Q: What does GGA-PBEsol give for a (10-10)-oriented surface of SnInBr3 [R-3] (8.9 Å thick film)?
A: The mean distance to the nearest neighbour is 2.799 Å, the distance between the film's outermost nuclei is 7.790 Å and the shortest distance between two atoms is 2.658 Å.

Q: What does r²SCAN give for an arsenic-on-selenium substitution (As_Se) in Sc2SSe2 [Immm] (10% As doping)?
A: The calculated gap between filled and empty levels is 0.022 eV.

Q: What does PET-OMAD-S (machine-learned potential) give for a neutral germanium-on-palladium antisite defect (Ge_Pd) (site 2 of 3) in Pd4Sr2Ge3Si [P-4m2] (30-atom supercell, referenced to the pure elements)?
A: The formation energy is 0.70 eV.

Task: estimate the r²SCAN result for a neutral Bi-on-Rh antisite in Ti4RhBi2 [C2/c] (28-atom cell).
Answer: density of states within about 0.4 eV of the Fermi level 1.005 states/eV per atom

Q: What does r²SCAN give for Ca2SiGeO6 [Fm-3m]?
A: The bulk modulus is 224 GPa.

Q: What does LDA give for a (11-20)-oriented surface of Sc2GeTe [P63/mmc] (4.0 Å thick film)?
A: The ionization energy is 4.96 eV.

Task: estimate the GGA-PBEsol result for a neutral copper-on-aluminum antisite defect (Cu_Al) (12-fold site) in Al4Cu2Ir [Cmmm] (calculated in a cell of 28 atoms).
Answer: density of states within about 0.4 eV of the Fermi level 0.255 states/eV per atom

Q: What does r2SCAN+rVV10 give for a (11-20)-oriented surface of CaBSi [P-6m2] (8.8 Å thick film) (remark: doubtful)?
A: The density of states within about 0.2 eV of the Fermi level is 0.358 states/eV per atom.

Task: estimate the LDA result for the (111) surface of Fe3Sn [Pm-3m] (8.6 Å film).
Answer: calculated band gap 0.00 eV

Task: estimate the r2SCAN+rVV10 result for Ag substituting for Ti in B2 TiCo [Pm-3m] (1 in 16).
Answer: density of states within about 0.4 eV of the Fermi level 0.532 states/eV per atom, spin polarisation near the Fermi level 65.98 %, net spin moment of the cell 12.52 μB and largest spin moment on one atom 1.378 μB

Task: estimate the GGA-PBEsol result for TiIrZn2 [F-43m].
Answer: bulk modulus 178 GPa

Q: What does r2SCAN+rVV10 give for an arsenic-on-germanium substitution (As_Ge) in Fe3Ge [Pm-3m] (1 out of 8) (remark: doubtful)?
A: The net spin moment of the cell is 62.85 μB.